Calculated properties

| Formula | Space group | System | Method | Remark | Top optical phonon [cm⁻¹] |
|---|---|---|---|---|---|
| trigonal SrGaPO | P3m1 | - | DFT-PBEsol | without LO-TO splitting | 554 |
| Zn3AsBr3 | Pm | - | DFT-PBEsol | without LO-TO splitting | 297 |
| orthorhombic Ba₃SeTe₂ | Immm | - | rev-vdW-DF2 | without LO-TO splitting | 114 |
| rhombohedral Pb₅S₃Se₂ | R-3m | -4.5% uniaxial strain along [0001], other dimensions held | SevenNet-l3i5 (machine-learned potential) | without LO-TO splitting | 232 |